Simulation summary

| Compound | Space group | Functional | Result |
|---|---|---|---|
| AuBa | Pnma | r²SCAN | crystal density 8.29 g/cc; signed distance to the hull of all other phases (positive above) -32 meV per atom; atomisation energy per atom 3.52 eV/atom; density of states at the Fermi energy 0.64 per eV per atom |
| La2SnSe | I41/amd | r²SCAN+rVV10 | crystal density 6.18 g/cc; signed distance to the hull of all other phases (positive above) 11 meV per atom; atomisation energy per atom 5.26 eV/atom; density of states at the Fermi energy 0.22 per eV per atom |
| weberite-type NbGd<sub>3</sub>O<sub>7</sub> | Cmcm | r²SCAN | crystal density 7.57 g/cc; signed distance to the hull of all other phases (positive above) 16 meV per atom; atomisation energy per atom 7.03 eV/atom |
| V<sub>2</sub>MnAg<sub>2</sub>SrO<sub>8</sub> | C2/c | r²SCAN+U | crystal density 5.18 g/cc; signed distance to the hull of all other phases (positive above) 23 meV per atom |